We ran DFT-PBEsol on Ga$_3$AlAu$_4$Zr$_4$ (P-43m, cubic) and found that its heat of formation is -0.59 eV per atom.
We ran DFT-r2SCAN on hcp barium and found that its D(E) averaged from about 0.4 eV below to about 0.4 eV above E$_F$ is 1.738 states/eV per atom.
We ran DFT-HSE06 on substitutional Ti on the Mg site in antifluorite magnesium germanide (1/32 substitution) (remark: doubtful) and found that its calculated max. energy gap near E$_F$ is 0.208 eV. When undoped Mg2Ge (antifluorite, Fm-3m) is measured, the band gap is 0.54 eV (298 K).
When Ag$_2$Na$_4$PSb (Amm2, orthorhombic) is calculated with DFT-HSE06, the calculated max. energy gap near E$_F$ is 1.147 eV and the calculated energy gap between occupied and unoccupied states is 1.147 eV.
When Sn$_2$GaAs (I-42d, tetragonal) is calculated with BEEF-vdW, the average volume per atom is 31.2 Å3/atom.
When the (110) surface of TiFe2Si (Fm-3m) (6.0 Å film) is calculated with PBEsol+DMFT, the highest long-lived on-site d-electron moment in the paramagnetic (PM) phase is 0.468 μ_B, the largest unscreened (instantaneous) d-shell local moment is 1.788 μ_B and the effective mass enhancement is 1.490.
We ran PET-OMat-S (machine-learned potential) on substitutional Hf on the Ta site in IrTa$_3$ (Pm-3n, cubic) (1/24 substitution) and found that its substitution energy is 0.07 eV.
We ran DFT-HSE06 on a (0001) slab of Cu$_3$Pd$_3$Cr (P6$_3$/m, hexagonal) (slab thickness = 11.0 Å) (remark: not the ground state; doubtful: the cells may be in different spin or electronic states, so their differences needn't come from the stated change) and found that its work function Φ is 4.75 eV.
When MnCr$_5$ (Cmmm, orthorhombic) is calculated with DFT-r2SCAN, the lattice parameter a is 3.970 Å, the unit-cell parameter b is 11.93 Å, the c-axis length is 2.810 Å, the calculated density is 7.860 g/cm3, the average nearest-neighbor distance ⟨d$_{NN}$⟩ is 2.428 Å and the avg. distance from Cr to its 8 NNs is 2.433 Å.
We ran optB86b-vdW on a sheet of PdSeO3 (C2/m) (1 layer) and found that its electron affinity is 4.73 eV.
We ran HSE03 on MnTaTi$_2$ (P4/mmm, tetragonal) and found that its D(E) averaged from about 0.4 eV below to about 0.4 eV above E$_F$ is 0.659 states/eV per atom.
When a neutral Sr vacancy in CdSrCs$_2$Cl$_6$ (Fm-3m, cubic) (40-atom cell, chemical potentials of the pure elements) is calculated with DFT-r2SCAN, the E$_{form}$ is 10.28 eV.
We ran DFT-PBEsol on K substituting for Rb in RbBeCl3 (C2/m) (1 in 6) and found that its substitution energy is 0.12 eV.
We ran r²SCAN+SOC on substitutional Cu on the Ru site in CoRuVSi$_3$ (R3m, rhombohedral) (1/4 substitution) and found that its D(E) averaged from about 0.4 eV below to about 0.4 eV above E$_F$ is 0.542 states/eV per atom.
We ran DFT-r2SCAN on a (110) slab of In$_2$CuPd$_3$ (P4/mmm, tetragonal) (slab thickness = 9.2 Å) and found that its surface energy γ is 0.97 J/m2.
We ran DFT-r2SCAN on substitutional Al on the Zn site in ZnN$_6$ (P1, triclinic) (1/4 substitution) (remark: doubtful: the cells may differ in a second way, such as a distortion that only some of them made, so their differences needn't come from the stated change) and found that its substitution energy is -0.47 eV.
We ran DFT-PBEsol on a (10-10) slab of AlAu$_2$Zr (P6$_3$/mmc, hexagonal) (slab thickness = 3.8 Å) and found that its surface energy γ is 1.93 J/m2.
We ran DFT-HSE06 on substitutional Al on the Si site (site 4 of 5) in W$_4$GeSi$_7$ (P4mm, tetragonal) (1/28 substitution) and found that its D(E) averaged from about 0.4 eV below to about 0.4 eV above E$_F$ is 0.118 states/eV per atom.
We ran DFT-PBEsol on neutral antisite As on the In sublattice (site 5 of 6) in In$_6$N$_4$PAs (P3m1, trigonal) (36-atom cell, chemical potentials of the pure elements) and found that its E$_{form}$ is 2.06 eV.
We ran r²SCAN+D3(BJ) on the (010) surface of SrZrSe3 (Pnma) (5.9 Å film) (remark: doubtful: it includes the strain energy of another functional's geometry) and found that its surface energy γ is 0.89 J/m2.
We ran DFT-HSE06 on a (10-10) slab of barium hafnium sulfide (BaHfS$_3$) (R-3c, rhombohedral) (slab thickness = 4.1 Å) and found that its electron affinity is 3.28 eV.
We ran DFT-r2SCAN on a thin film exposing the (100) face of Ga$_2$La$_2$Mg (slab thickness of about 8 Å, surface indexed in the ordered cell) and found that its D(E) averaged from about 0.2 eV below to about 0.2 eV above E$_F$ is 0.871 states/eV per atom.
We ran DFT-PBEsol on neutral antisite Sn on the Cu sublattice in a sheet of SnCu$_2$Br$_6$ (36-atom supercell) (remark: doubtful) and found that its work function Φ is 5.29 eV.
We ran evGW0@r²SCAN on a neutral I vacancy (site 2 of 2) in ZrS2I2 (P-1) (30-atom cell) (remark: doubtful) and found that its calculated max. energy gap near E$_F$ is 1.272 eV.
When a (11-20) slab of BiInTi$_4$N$_2$ (P-6m2, hexagonal) (slab thickness = 6.4 Å) is calculated with DFT-r2SCAN, the surface energy γ is 1.35 J/m2.
We ran DFT-HSE06 on substitutional C on the N site (3-fold site) in Hf$_3$N$_2$O$_3$ (Cmc2$_1$, orthorhombic) (1/8 substitution) (remark: doubtful: it includes the strain energy of another functional's geometry) and found that its substitution energy is 4.75 eV.
When cadmium germanium phosphide chalcopyrite is calculated with DFT-HSE06, the heat of formation is -0.15 eV per atom. In experiments on it, the formation enthalpy is -0.252 eV/atom.
When a neutral Ag vacancy in Ag$_2$AuCa$_4$ (R-3m, rhombohedral) (28-atom cell, chemical potentials of the pure elements) is calculated with DFT-HSE06 (remark: doubtful: it includes the strain energy of another functional's geometry), the E$_{form}$ is 0.68 eV.
We ran DFT-HSE06 on GaZn$_4$Zr$_5$ (P4/mmm, tetragonal) and found that its calculated E$_{gap}$ is 0.00 eV.
When an atomically thin sheet of Zr$_2$SeTe$_3$ (Pm, monoclinic) (2 layers thick) is calculated with rev-vdW-DF2, the work function Φ is 5.10 eV.
We ran DFT-HSE06 on Ir$_2$Fe$_2$O$_7$ (Fd-3m, cubic) (remark: not the ground state; doubtful) and found that its calculated E$_{gap}$ is 0.00 eV.
When the (001) surface of AgInBi (Immm) (11.7 Å film) is calculated with HISS (remark: doubtful), the D(E) averaged from about 0.2 eV below to about 0.2 eV above E$_F$ is 0.481 states/eV per atom.